{"compound": "ordered ZrMoSi₀.₅Ge₀.₅", "space_group": "P2₁/m, #11", "method": "r²SCAN", "mean distance from Si to its 9 nearest neighbours [Å]": 2.701, "mean distance from Ge to its 9 nearest neighbours [Å]": 2.734}
{"compound": "Ir₃Rh₃Al₂", "space_group": "Pmmm, #47", "method": "GGA-PBEsol", "volume [Å³/atom]": 13.7}
{"compound": "(3 1 1)-oriented alpha′-Ag₃In surface", "system": "6.2 Å film", "method": "WC", "remark": "doubtful", "density of states within about 0.2 eV of the Fermi level [states/eV per atom]": 0.383}
{"compound": "MgZr₂Pt₂", "space_group": "P4/mbm, #127", "system": "neutral antisite platinum on the zirconium sublattice, 30-atom cell", "method": "HSE12", "density of states within about 0.4 eV of the Fermi level [states/eV per atom]": 0.468}
{"compound": "TiSnO₄", "space_group": "I4₁md, #109", "method": "HSE", "calculated band gap [eV]": 3.46}
{"compound": "ordered Hf₀.₅Ti₀.₅CuGe₂", "space_group": "P4mm, #99", "system": "neutral antisite copper on the titanium sublattice, 32-atom cell, from the pure elements", "method": "HSE", "remark": "doubtful: it includes the strain energy of another functional's geometry", "defect formation energy [eV]": 3.06}
{"compound": "PtPd₃Au₂", "space_group": "P4/mmm, #123", "method": "vdW-DF3-opt1", "remark": "doubtful: it includes the strain energy of another functional's geometry", "energy of formation [eV/atom]": -0.05}
{"compound": "Mo2Ir5Pt", "space_group": "Amm2", "method": "OFR2", "volume [Å³/atom]": 14.4}
{"compound": "TaWS₃Se", "space_group": "Pm, #6", "system": "2D sheet, 1 layer", "method": "rVV10", "energy of formation [eV/atom]": -0.82}
{"compound": "(11-20)-oriented InAl₃BAs₅ surface", "space_group": "R3m, #160", "system": "3.9 Å film", "method": "r²SCAN+D3(BJ)-ATM", "ionization energy [eV]": 5.54}
{"compound": "RbCuF3", "space_group": "P4/mbm", "system": "neutral F vacancy (6-fold site), 30-atom cell, from the pure elements", "method": "r²SCAN", "defect formation energy [eV]": 3.24}
{"compound": "ZrTi₅N₆", "space_group": "P4/mmm, #123", "method": "HSE12", "density of states within about 0.4 eV of the Fermi level [states/eV per atom]": 0.295}